{"compound": "NaCuZrSeS2", "space_group": "Cmcm", "method": "r2SCAN", "effective mass of electrons [m_e]": 0.84}
{"compound": "CdRhTeO6", "space_group": "P-31c", "method": "r2SCAN", "in-plane electron effective mass m*ab [m_e]": 4.8, "electron mass parallel to the c-axis [m_e]": 13}
{"compound": "Ti6GaC", "space_group": "R-3", "method": "r2SCAN", "site-projected magnetic moment of Ti [Bohr magnetons]": 0.09}
{"compound": "Tl4Ni7(PO4)6", "space_group": "Cm", "method": "r2SCAN+U", "Ni spin moment magnitude (with SOC) [Bohr magnetons]": 1.72}